DFT results

α-CsReO4 was studied in HSE06, where its calculated smallest valence-to-conduction band separation at the same k-point equals 5.89 eV.
Ca3CdO4 (Cmmm) was studied in r2SCAN, where its enthalpy of formation equals -2.74 eV per atom.
U3CS2 (P-3m1, no. 164) was studied in r2SCAN, where its crystal density equals 11.14 g/cm3, its cohesive energy equals 6.24 eV per atom and its N(E_F) equals 0.63 per eV per atom.
güggenite (Cu2MgO3) was studied in r2SCAN, where its crystal density equals 5.54 g/cm3, its E_compound − E_competing phases equals 35 meV per atom and its cohesive energy equals 4.47 eV per atom.
RbDy2CuSe4 (Cmcm, no. 63) was studied in PBE, where its crystal density equals 6.13 g/cm3 and its E_compound − E_competing phases equals -14 meV per atom.
Within r2SCAN, HfMn2 (P63/mmc, no. 194) is found to have a maximum on-site magnetic moment of 3.19 μB, a μ_0M_s of 0.00 T, a modulus of the electron spin polarization P(E_F) of 0.0 % and an energetic preference for ferromagnetism over the lowest-lying alternative ordering of -199 meV per magnetic atom.
Lu2Ni3 (Cmce) was studied in r2SCAN, where its net spin moment equals 0.00 μ_B/atom.
Within r2SCAN, Sc2PtBe (Fm-3m, no. 225) is found to have an enthalpy of formation of -0.71 eV per atom.
LiFeF4 (P-421m, no. 113) was studied in r²SCAN+U, where its volume per atom equals 10.8 Å3/atom.
CuAu7 (R3m, no. 160) was studied in r2SCAN, where its enthalpy of formation equals 0.04 eV per atom.
KLiCd3S4 (P3m1, no. 156) was studied in HSEsol, where its enthalpy of formation equals -0.98 eV per atom.
LaMnON (Pmmn, no. 59) was studied in HSE06, where its calculated smallest valence-to-conduction band separation at the same k-point equals 2.10 eV.
BSF (Cm, no. 8) was studied in rev-vdW-DF2, where its enthalpy of formation equals -1.46 eV per atom.
K2CuF5 (P4/mmm, no. 123) was studied in r2SCAN, where its volume per atom equals 16.3 Å3/atom.
Within an optimally tuned hybrid (PBE-based), MgIn2Se4 (I-4) is found to have an optimally tuned short-range exact-exchange fraction of 33.3 % and a spatial spread of the Wannier orbital on which the hybrid functional is tuned of 2.38 Å².
Within r²SCAN+rVV10, RbCuCrF6 (C2, no. 5) is found to have a crystal density of 4.13 g/cm3, an E_compound − E_competing phases of 15 meV per atom and a cohesive energy of 4.30 eV per atom.